Simulation summary

individual Sn adatom at the Ir(111) B-step with triangular microfacets / PBEsol (remark: the same calculation in r2SCAN+rVV10 missed its lab check on barriers) / Ed on the upper terrace (hop mechanism): 0.141 eV / Ea for hopping along the step foot: 0.472 eV / E_hop for descent over the step (from the upper edge): 0.431 eV / EES (hopping), descent saddle relative to terrace saddle: 0.189 eV